Computed values

low-density amorphous InGaZnO₄ (5.53 g/cm³), O atom (neighbours In at 2.07 Å (which has 4 O), In at 2.13 Å (5 O), In at 2.13 Å (5 O); 2.58 Å from the defect) at an O vacancy holding one H (charge 0; as H on metal; the missing O was bonded to 3 In and 1 Ga; nearest metals In at 1.9 Å, Zn at 2.1 Å, In at 2.3 Å, Ga at 3.0 Å and Ga at 3.5 Å); r2SCAN (remark: not checked against measurements; a learned potential made the glass; this form is never the stable one in HSE06); isotropic component of the ¹⁷O hyperfine tensor -94.0 MHz; smallest-magnitude ¹⁷O A-tensor principal component -83.0 MHz; principal ¹⁷O HFCC (middle in magnitude) -84.0 MHz; largest-magnitude ¹⁷O A-tensor principal component -115 MHz